{"formula": "Ca-Y-Ir compound CaY3Ir", "sg": "P21/m, no. 11", "xc": "DFT-r2SCAN", "D(EF) [per eV per atom]": 0.84}
{"formula": "KTiS2 (potassium titanium sulfide)", "sg": "R3m, no. 160", "xc": "DFT-r2SCAN", "D(EF) [per eV per atom]": 0.29}
{"formula": "Sc-Ti-Ir compound Sc5TiIr6", "sg": "Immm, no. 71", "xc": "DFT-r2SCAN", "D(EF) [per eV per atom]": 0.59}
{"formula": "Ti-Ta-W-Ir compound TiTaWIr", "sg": "F-43m, no. 216", "xc": "DFT-r2SCAN", "D(EF) [per eV per atom]": 0.21}
{"formula": "Sc-Co-Ir-Zn compound Sc4CoIr2Zn", "sg": "R-3m, no. 166", "xc": "DFT-r2SCAN", "D(EF) [per eV per atom]": 0.38}
{"formula": "Ru-Cu-Zn compound RuCu5Zn6", "sg": "Immm, no. 71", "xc": "DFT-r2SCAN", "D(EF) [per eV per atom]": 0.32}
{"formula": "BaAg2GaSe4 (barium silver gallium selenide)", "sg": "I222, no. 23", "xc": "r2SCAN+rVV10", "D(EF) [per eV per atom]": 0.39}
{"formula": "Zr-Ti-Ga compound ZrTi2Ga4", "sg": "I4/mmm, no. 139", "xc": "DFT-r2SCAN", "D(EF) [per eV per atom]": 0.62}